First-principles data

all-amorphous HfO<sub>2</sub>-on-InGaZn<sub>4</sub>O<sub>7</sub> stack, O atom (bonded to 1 Ga at 1.83 Å and 2 Hf at 2.16 to 2.25 Å; 3.1 Å from the defect's centre; 0.8 Å into the amorphous HfO2 from the interface) at In on Hf's site (charge -1; 0.6 Å into the amorphous HfO2 from the interface) in a stack; HSE06 ΔSCF (remark: atoms' shifts narrowly missed their lab check; one small model of the interface); O 1s CLS vs. mean BE inside defect-free a-HfO<sub>2</sub> 0.08 eV
amorphous indium gallium oxide with an atomic In:Ga ratio of 1:5, O atom (neighbours Ga at 1.87 Å (which has 4 O), Ga at 1.93 Å (4 O), Ga at 1.95 Å (5 O); 2.26 Å from the defect) at an O vacancy (charge 0; the missing O was bonded to 1 In and 2 Ga; nearest metals Ga at 1.6 Å, Ga at 2.1 Å, In at 2.2 Å, Ga at 3.0 Å and Ga at 3.3 Å); HSE06 ΔSCF on r2SCAN geometries (remark: not checked against measurements; a learned potential made the glass); O 1s chemical shift in binding energy, referenced to the average of all O sites in the defect-free film 0.40 eV
amorphous 3:2:1 indium-gallium-zinc oxide, hydroxyl's O at interstitial H (charge +1); r2SCAN ΔSCF (remark: a learned potential made the glass; without the cell's charged background, about 0.2 eV higher per unit of positive charge; some sites include a lasting rearrangement of the glass); O 1s XPS binding energy shift from the oxygen average of the defect-free film, mean of the 4 sites coordinated to 2 In and 1 Zn 1.30 eV; O 1s XPS binding energy shift from the oxygen average of the defect-free film, mean of the 5 sites coordinated to 1 In and 1 Ga 1.55 eV
amorphous In-Ga-Zn oxide (In:Ga:Zn = 5:1:3), O atom (of those within 4 Å) whose 1s level changes most at interstitial H (charge -1); LAK ΔSCF on r2SCAN geometries (remark: not checked against measurements; a learned potential made the glass; without the cell's charged background, about 0.2 eV higher per unit of positive charge; some sites include a lasting rearrangement of the glass; most sites probably have a lower form); O 1s BE shift vs. the defect-free film's O mean (average of the 3 sites with 1 In, 1 Ga, and 2 Zn nearest neighbors) -0.02 eV
all-amorphous HfO<sub>2</sub>-on-InGaZnO<sub>4</sub> stack, O atom (bonded to 1 Ga at 1.84 Å and 2 In at 2.12 to 2.17 Å; 5.5 Å from the defect's centre; 3.4 Å into the amorphous InGaZnO4 from the other interface) at an O vacancy (charge 0; 6.5 Å into the amorphous InGaZnO4 from the interface) in a stack; PBEsol ΔSCF on HSE06 geometries (remark: atoms' shifts narrowly missed their lab check; one small model of the interface); O 1s binding energy shift with respect to the same atom without the defect -0.08 eV; initial-state part of the defect-induced O 1s BE shift (same atom, with vs. without the defect) -0.05 eV; final-state contribution to the O 1s core-level shift relative to the same atom without the defect -0.03 eV
amorphous indium zinc oxide with an atomic In:Zn ratio of 2:1, O atom (neighbours In at 2.10 Å (which has 5 O), In at 2.12 Å (4 O), Zn at 2.18 Å (4 O), In at 2.27 Å (5 O); 2.89 Å from the defect) at an O vacancy (charge 0; the missing O was bonded to 3 In and 1 Zn; nearest metals In at 1.2 Å, In at 2.2 Å, In at 2.4 Å, Zn at 2.6 Å and In at 3.6 Å); LAK ΔSCF on r2SCAN geometries (remark: not checked against measurements; a learned potential made the glass; it may ionize in a larger cell); O 1s chemical shift in binding energy, referenced to the average of all O sites in the defect-free film 0.32 eV
monoclinic HfO2(001) on amorphous SiO2, O atom (bonded to 2 Hf at 1.90 to 1.92 Å with an angle of 141°; 2.7 Å from the defect's centre; 0.7 Å into the monoclinic HfO2 from the interface) at an O vacancy (charge 0; 3.4 Å into the monoclinic HfO2 from the interface) in a stack; HSE06 ΔSCF (remark: atoms' shifts narrowly missed their lab check; one small model of the interface); O 1s core-electron binding energy (CEBE) minus its mean inside the monoclinic HfO<sub>2</sub> without the defect -0.81 eV
zinc monoxide, sodium-sulfur pair (NaZn–SO), charge +1, atom: O with 1 S at 1.73 Å, 2 Zn at 2.06 to 2.08 Å and 1 Na at 2.19 Å, 1.6 Å from the defect; HSE06 ΔSCF on r2SCAN geometries (remark: such values missed their lab check); O 1s BE shift vs. pristine crystal 1.70 eV
o-Hf<sub>0.5</sub>Zr<sub>0.5</sub>O<sub>2</sub>(100) on a-SiO<sub>2</sub>, O atom (bonded to 2 Si at 1.61 to 1.62 Å with an angle of 132°; 2.2 Å from the defect's centre; 5.7 Å into the amorphous SiO2 from the other interface) at an O vacancy (charge 0; 5.8 Å into the amorphous SiO2 from the interface) in a stack; HSE06 ΔSCF (remark: atoms' shifts narrowly missed their lab check; one small model of the interface; the alloy is an ordered stand-in; includes this model's interface dipole); O 1s core-level shift vs. the average line in pristine orthorhombic Hf<sub>0.5</sub>Zr<sub>0.5</sub>O<sub>2</sub> 1.59 eV
all-amorphous HfO<sub>2</sub>-on-Al<sub>2</sub>O<sub>3</sub> stack, O atom (bonded to 4 Al at 1.81 to 2.04 Å; 4.4 Å from the defect's centre; 4.1 Å into the amorphous Al2O3 from the interface) at an O vacancy (charge +2; 3.1 Å into the amorphous Al2O3 from the interface) in a stack; PBEsol ΔSCF on HSE06 geometries (remark: atoms' shifts narrowly missed their lab check; one small model of the interface; atoms move off their sites; the defect has rebonded away from its first site); O 1s CLS vs. mean BE inside defect-free a-Al<sub>2</sub>O<sub>3</sub> 1.46 eV; initial-state (IS) core-level shift ΔE<sub>IS</sub> of O 1s, with the mean binding energy inside the defect-free amorphous Al<sub>2</sub>O<sub>3</sub> taken as zero 1.43 eV; screening contribution to the O 1s binding-energy shift with respect to the average inside the a-Al<sub>2</sub>O<sub>3</sub> without the defect 0.03 eV
all-amorphous HfO<sub>2</sub>-on-In<sub>3</sub>GaZn<sub>2</sub>O<sub>8</sub> stack, O atom (bonded to 1 W at 1.78 Å and 1 Ga at 1.90 Å with an angle of 133°; bonded to the added W; 2.4 Å into the amorphous In3GaZn2O8 from the interface) at W on In's site with added H (charge +4; 4.5 Å into the amorphous In3GaZn2O8 from the interface) in a stack; HSE06 ΔSCF (remark: atoms' shifts narrowly missed their lab check; one small model of the interface; includes a wider rearrangement of the stack); O 1s CLS vs. mean BE inside defect-free a-In<sub>3</sub>GaZn<sub>2</sub>O<sub>8</sub> 1.71 eV
tetragonal SrTiO3 (space group I4/mcm), Na on Sr's site, charge -1, atom: O with 2 Ti at 1.92 to 1.95 Å, 1 Na at 2.71 Å and 3 Sr at 2.73 to 2.84 Å, 2.7 Å from the defect; HSE06 ΔSCF on r2SCAN geometries (remark: such values missed their lab check); oxygen 1s core-electron binding energy minus its value at the same site in the defect-free lattice 0.03 eV; O 1s BE shift referenced to the mean over O sites in the pristine host 0.02 eV